When a neutral Zr vacancy (site 2 of 3) in Zr5C3N2 in R-3m (40-atom cell) is calculated with r²SCAN, the average outward relaxation of the first-neighbor shell around the defect is 0.114 Å and the maximum host-atom displacement is 0.131 Å. We ran r²SCAN on a neutral W vacancy in Ti4WIn3 in P4/mmm (32-atom cell) and found that its average outward relaxation of the first-neighbor shell around the defect is -0.075 Å and its maximum host-atom displacement is 0.079 Å. When a neutral arsenic vacancy (site 1 of 6) in rhombohedral Al$_7$As$_6$Sb in R3m (42 atoms per supercell) is calculated with r²SCAN, the average outward relaxation of the first-neighbor shell around the defect is -0.201 Å and the maximum host-atom displacement is 0.618 Å. We ran r²SCAN on a neutral Si vacancy (site 1 of 2) in Ti2Si3 in Fmmm (30-atom cell) and found that its average outward relaxation of the first-neighbor shell around the defect is -0.028 Å and its maximum host-atom displacement is 0.299 Å.